DFT results

the gas-phase dissociative ionization e⁻ + RuCpMe → RuMe⁺ + Cp + 2 e⁻ was studied in PBE0-D3(BJ)//ωB97X-D3(BJ) (remark: not checked against measurements; a ground state's spin is unsure), where its 0 K thermochemical threshold energy equals 11.19 eV.
The recoil ejection of O from the surface of bare α-quartz SiO2(0001), closed by siloxane bridges (kick 50° from the outward normal at a random open azimuth to the O atom, which has 2 O-Si bonds to the surface and is outermost, 1.44 nm² cell at 0 K, one trajectory after a recoil of 12.07 eV) was studied in r2SCAN molecular dynamics, where its ΔPE at 6.94 fs equals 2.60 eV, its ΔPE at 17.83 fs equals 8.25 eV, its ΔPE at 35.72 fs equals 9.76 eV, its ΔPE at 53.55 fs equals 9.58 eV and its ΔPE at 71.55 fs equals 9.80 eV.
gaseous AlMe3(SMe2) was studied in PBE0-D3(BJ), where its dipole moment equals 4.25 D, its energy of the highest occupied molecular orbital equals -6.90 eV, its theoretical E_LUMO − E_HOMO equals 6.48 eV, its vibrational zero-point energy equals 482.8 kJ mol⁻¹, its standard absolute molar entropy, 298 K equals 484 J/(mol K) and its harmonic wavenumber of the strongest infrared band equals 733 cm^-1.
A full inhibitor layer of 1,3-diisopropylimidazol-2-ylidene (bound by IiPr → C9H15N2* + ½ H2) on bare (110) face of tungsten (lateral cell area 1.48 nm², 1.3 molecules per square nanometre) was studied in r2SCAN+rVV10, where its mean N–W bond distance between adsorbate and surface equals 2.13 angstrom, its mean C–W bond distance between adsorbate and surface equals 2.37 angstrom, its mean charge of a molecule's largest adsorbed fragment from Bader analysis equals -1.79 e and its shift in the slab cell's dipole moment on inhibitor coverage, relative to the uninhibited surface (positive end towards vacuum counted as positive) equals 1.62 e Å.
Within r²SCAN, Ca on Ru's site at the top of the slip by 1/3[1-100] on (0001) in Ru (space group P63/mmc) is found to have a Bader charge of Ca at the site nearest the fault plane of 1.17 e, a nearest-neighbour distance of Ca at the site closest to the fault plane of 2.705 angstrom, a net atomic charge of Ca from Bader analysis, far from the fault of 1.14 e, a distance between Ca and its closest neighboring atom, far from the fault of 2.742 angstrom and a relaxation volume at a bulk-like site far from the fault plane of 7.8 Å^3.
Within HSE, V_O with 2 added H near the a-HfO2/a-InGa3Zn2O8 interface (0.2 Å into the a-HfO2 from interface 1) (remark: one site in one model; the passivant doesn't stay bonded at the defect) is found to have a net spin magnetic moment in charge state +4 of 0.00 μ_B.
Within HSE, a pair made of a Cl substitutional on O and a N substitutional on O in monoclinic ZrO2 (space group No. 14) (ground-state configuration in each charge state) (remark: not checked against measurements) is found to have a minimum principal component of the elastic dipole tensor for q = 0 (positive = expansive) of 0.5 eV, an intermediate eigenvalue of the elastic dipole tensor in charge state 0 (positive for lattice expansion) of 7.9 eV and a largest principal value of the elastic dipole tensor in charge state 0 (positive for lattice expansion) of 23.4 eV.
The reaction O-H* + TiCl4 → O-TiCl3* + HCl on a-HfO2 slab with 6.7 surface OH per nm² (supercell area 1.19 nm², p_gas = 10 Pa) was studied in transition-state theory on r2SCAN+rVV10 (remark: this method missed its lab check on sticking probabilities; includes a surface proton's move; one patch of a glass that a learned potential made; the adsorbed molecule has a nearly broken bond), where its log10 of the net rate per site in s⁻¹ at 150 °C, ignoring competing reactions equals 3.7, its log10 of the net rate per site in s⁻¹ at 250 °C, ignoring competing reactions equals 4.2, its log10 of the net rate per site in s⁻¹ at 350 °C, ignoring competing reactions equals 4.2 and its log10 of the net rate per site in s⁻¹ at 450 °C, ignoring competing reactions equals 4.2.
Within rev-vdW-DF2, the sublimation Zn4(OCH2tBu)4(Et)4(s) → Zn4(OCH2tBu)4(Et)4(g) (2 formula units per primitive cell of the P42/n molecular crystal) (remark: this method missed its lab check on differences between like compounds; this functional's sublimation energies depend on the pseudopotentials) is found to have a sublimation energy excluding zero-point and thermal contributions of 179.6 kJ mol⁻¹, a ΔH_subl at T = 298 K of 177.8 kJ mol⁻¹, a static sublimation energy without molecular relaxation of 183.7 kJ mol⁻¹ and an energy change upon gas-phase geometry optimization of a molecule extracted from the crystal of -4.2 kJ mol⁻¹.
Within scalar-relativistic LDA, an isolated pair of neutral S and Ga atoms (lowest electronic state found, relative to the separate atoms) (remark: not checked against measurements) is found to have an interatomic potential energy U(r) at r = 1.1 Å of 43.51 eV, an interatomic potential energy U(r) at r = 1.2 Å of 26.81 eV, an interatomic potential energy U(r) at r = 1.3 Å of 15.44 eV, an interatomic potential energy U(r) at r = 1.4 Å of 7.761 eV, an interatomic potential energy U(r) at r = 1.5 Å of 2.683 eV and an interatomic potential energy U(r) at r = 1.6 Å of -0.577 eV.
The reaction SnCl4(g) + H* → SnCl3* + HCl(g) (exchange with a surface group; the two bonds swap partners) at a surface Si atom on H-covered Si(111) (1.15 nm² cell) was studied in HSE06-D3(BJ)//r2SCAN+rVV10 with a ωB97M-V cluster correction (remark: not checked against measurements), where its reactant adsorption energy (negative if bound) equals -0.44 eV.
N ingress at the Si-terminated (10-12) face of TaSi2 (nitrogen at 1.0 atoms per nm², moving from its lowest energy minimum at depths up to 2.15 Å to its lowest at depths of 2.15 to 4.3 Å) was studied in r2SCAN+rVV10 on rescaled rev-vdW-DF2 geometries (remark: not checked against measurements; the saddle leads to a state with a displaced host atom), where its energy barrier for the entire pathway, neglecting zero-point vibrational energy equals 1.39 eV.
Within DD-RSH-CAM, a Hf substitutional on Li in trigonal LiNbO3 is found to have a zero-phonon transition energy for hole capture by the q = +2 defect of 4.97 eV, an E_rel (h⁺ capture at q = +2) of 0.76 eV, an average phonon energy for hole capture in charge state +2 of 96 meV, a lower bound on the Huang–Rhys factor S for hole capture in charge state +2 of 7.9, a ΔEb (classical, nonradiative hole capture, q = +2) of 5.80 eV and a photoluminescence peak energy for radiative recombination of a valence-band hole with the defect in charge state +2 of 4.21 eV.
A pair made of a Sn substitutional on In and a vacant In site in InGaZnO4 (space group No. 10) (Ga and Zn ordered in rows, charge -1, spin 1/2, on the In site with 6 O at a mean 2.19 Å and the In site with 6 O at a mean 2.19 Å, about C1 symmetry, nucleus: Sn with 6 O at 1.98 to 2.19 Å, part of the defect, 5.31 Å from the atom with the most spin) was studied in PBEsol on HSE06 geometries, where its spin-up minus spin-down electron count in the atom's Voronoi cell equals 0.000 electrons.
Within binary-encounter-Bethe (BEB) theory on Hartree-Fock orbitals with an ωB97M-V threshold, gaseous 1,3-C4H6 (name: 1,3-butadiene) (remark: not checked against measurements) is found to have a peak position of the electron-impact ionization cross section of 74 eV.
CH2 on an otherwise clean Cu(111) surface (undissociated, 1.14 molecules/nm²) was studied in r2SCAN+rVV10, where its net QTAIM charge of the adsorbate equals -0.53 e, its ΔΦ equals -0.21 eV and its adsorbate spin magnetic moment from Hirshfeld partitioning (absolute value) equals 0.00 μ_B.
Within RPBE//rev-vdW-DF2, the reaction IrH(PF3)4(g) + 23/2 H2O(g) → Ir(s) + 23/4 O2(g) + 4 PH3(g) + 12 HF(g) (remark: this method missed its lab check, putting depositions too far uphill) is found to have a reaction energy without zero-point or thermal corrections of 32.93 eV, a Gibbs reaction energy at 200 °C, all gases at 1 bar each of 25.04 eV, a Gibbs reaction energy at 300 °C, all gases at 1 bar each of 23.70 eV and a Gibbs reaction energy at 400 °C, all gases at 1 bar each of 22.35 eV.
Sc-doped tetragonal (P42/nmc) Hf0.5Zr0.5O2 with Sc on 12.5% of cation sites and compensating vacancies on 3.12% of O sites (lattice-matched to the polar phase's (001) plane under -2% biaxial strain, own minimum-energy orientation, cation disorder from a single Hf14Zr14Sc4O62 SQS) was studied in r²SCAN (remark: not checked against measurements; the tetragonal cell is distorted, and is tetragonal only on average), where its mean optical dielectric constant equals 4.81.
the Σ33 (441)[1-10] symmetric tilt grain boundary in bcc Mo was studied in r²SCAN, where its r_void,max (void center to nearest nucleus) equals 2.12 angstrom.
The nearest metal to an H on metal at an O vacancy holding one H (charge +1) in Ga-Zn-O in the amorphous phase (Ga:Zn at. ratio 5:1) was studied in HSE06 on r2SCAN geometries (remark: such values missed their lab check; a learned potential made the glass; some sites include a lasting rearrangement of the glass), where its mean absolute ⁷¹Ga quadrupolar coupling constant C_Q over 6 sites where that atom is Ga equals 21.2 MHz, its smallest magnitude of the ⁷¹Ga quadrupole coupling constant C_Q over 6 sites where the metal is Ga equals 12.9 MHz, its max abs(C_Q) of ⁷¹Ga for 6 sites with Ga as that atom equals 28.1 MHz and its 1σ site-to-site scatter of the unsigned ⁷¹Ga quadrupole coupling C_Q (e²qQ/h) for 6 sites where the atom in question is Ga equals 6.0 MHz.
an isolated pair of neutral Ti and Cu atoms (lowest electronic state found, relative to the separate atoms) was studied in scalar-relativistic MP2 (remark: not checked against measurements), where its interatomic potential energy U(r) at r = 1.1 Å equals 44.20 eV and its interatomic potential energy U(r) at r = 1.8 Å equals 1.108 eV.
Within HSE06-D3//r2SCAN+rVV10, AlMe3 adsorbed on bare β-Si3N4(0001) (undissociated, 0.67 molecules/nm²) (remark: not checked against measurements; the surface is metastable, as it has a lower form; at best metastable, as a reacted form is lower in r2SCAN+rVV10) is found to have an adsorption energy relative to half a TMA dimer in the gas phase of -2.65 eV.
Gd/F co-doped HfO2 (antipolar o-phase, Pbca, 3.12% Gd on cation sites, 1.56% F on anion sites) (zero external stress, random alloy modelled by one Hf31GdO63F SQS) was studied in HSE06 on r2SCAN+rVV10 geometries (remark: not checked against measurements; 4f levels left out), where its theoretical band-gap energy (counting any defect levels) equals 6.02 eV.
the gas-phase reaction [Rh(CO)4]2 → 2 Rh(CO)4 was studied in ωB97M(2)//PBE0-D3(BJ) (remark: not checked against measurements; far from the other functionals; the dimer is a loose pair), where its enthalpy of dissociation at 298 K equals 197.5 kJ mol⁻¹.